Simulation summary

DFT-r2SCAN predicts that Al3Si [P4/mmm] has an energy of formation of 0.23 eV per atom. Measurements on CdSnAs2 (I-42d) find a formation enthalpy of -60.7 kJ/mol. r2SCAN+rVV10 predicts that chalcopyrite CdSnAs₂ [#122] has an energy of formation of -0.18 eV per atom. DFT-r2SCAN predicts that calcium indium oxide (CaIn₂O₂) [#72] has an energy of formation of -1.67 eV per atom. DFT-r2SCAN predicts that barium silver oxide (BaAg₄O₃) [#63] has an energy of formation of -0.82 eV per atom. DFT-r2SCAN predicts that Sc₆V₆C₂NH [#46] has an energy of formation of -0.20 eV per atom. r2SCAN+U gives lutetium copper iron oxide (Lu₂CuFeO₅) [#187] an energy of formation of -2.75 eV per atom. DFT-r2SCAN predicts that Y2TiO2N2 [R3m] has an energy of formation of -2.68 eV per atom. DFT-r2SCAN gives barium bismuth tin sulfide (BaBi₂SnS₆) [#11] an energy of formation of -0.83 eV per atom. r2SCAN+rVV10 gives InC [Immm] an energy of formation of 0.81 eV per atom. DFT-r2SCAN predicts that YScO₂(O₂) [#12] (spin-unpolarized) has an energy of formation of -3.15 eV per atom. DFT-r2SCAN gives the Mn-Cu compound MnCu₂ [#67] an energy of formation of -0.01 eV per atom. DFT-r2SCAN gives Mo4Ir5Ge [P2/m] (no spin) an energy of formation of -0.27 eV per atom.